Computed values

Q: What does DFT-r2SCAN give for the Ba_Zn defect in cubic SZn?
A: The Bader charge on Ba for defect charge state q = +2 is 1.47 e, the Bader charge on Ba for defect charge state q = +1 is 1.43 e and the Bader charge on Ba for defect charge state q = 0 is 1.40 e.

Q: What does HSE06 on r2SCAN geometries give for an O atom (bonded to 3 In and 1 Zn; 2.92 Å from the defect) at an O vacancy with one H 3.9 Å away (charge -1; as H on metal; the missing O was bonded to 1 In, 2 Ga and 1 Zn; the metals nearest to the vacant site are Ga at 1.8 Å, In at 2.0 Å, In at 2.2 Å, Zn at 2.5 Å and In at 3.2 Å) in amorphous 1:2:1 indium-gallium-zinc oxide (remark: such values missed their lab check; a learned potential made the glass; the structure isn't a minimum in HSE06; metals trap two of the electrons, and in HSE06 such forms are almost never as stable as charge +1)?
A: The ¹⁷O quadrupole coupling constant (C_Q) is -3.73 MHz.